When the aqueous [YF3(H2O)4] complex (capped octahedral, singlet) is calculated with ωB97M-V/SMD//B3LYP-D4 with no outer waters, the intrinsic atomic orbital charge on Y is 1.45 e, the mean intrinsic atomic orbital charge per F ligand is -0.68 e, the mean intrinsic atomic orbital charge per water ligand is 0.14 e and the intrinsic atomic orbital charge on the most positive H is 0.428 e.
When the aqueous [Y(SO4)(H2O)7]⁺ ion (square antiprismatic, singlet, ligand bound by 1 sulfuryl O; ligand, in any protonation state: sulfate) is calculated with ωB97M-V/SMD//B3LYP-D4 with no outer waters, the intrinsic atomic orbital charge on Y is 1.46 e, the intrinsic atomic orbital charge on the SO4 ligand is -1.52 e, the mean intrinsic atomic orbital charge per water ligand is 0.15 e and the intrinsic atomic orbital charge on the most positive H is 0.434 e.
We ran ωB97M-V/SMD//B3LYP-D4 with no outer waters on aqueous [YF5(H2O)]²⁻ (octahedral, singlet) and found that its intrinsic atomic orbital charge on Y is 1.41 e, its mean intrinsic atomic orbital charge per F ligand is -0.71 e, its intrinsic atomic orbital charge on the water ligand is 0.13 e and its intrinsic atomic orbital charge on the most positive H is 0.428 e.